First-principles data

| formula | system | method | remark | log10 of the net turnover frequency in s⁻¹ at 150 °C, neglecting competing reactions | log10 of the net turnover frequency in s⁻¹ at 250 °C, neglecting competing reactions | log10 of the net turnover frequency in s⁻¹ at 350 °C, neglecting competing reactions | log10 of the net turnover frequency in s⁻¹ at 450 °C, neglecting competing reactions |
|---|---|---|---|---|---|---|---|
| methylated amorphous SiO2 with 2.8 Si-CH3/nm² and 1.4 OH/nm² (model of SiOCH) | reaction OH* + BuNH2 → C4H10N* + H2O (BuNH2 = butylamine), supercell area 1.45 nm², p_gas = 10 Pa | transition-state theory on optB88-vdW//r2SCAN+rVV10 | r2SCAN+rVV10 missed its lab check on sticking probabilities; one patch of a glass that a learned potential made; the slab may have a lower form | -5.4 | -4.3 | -3.8 | -3.4 |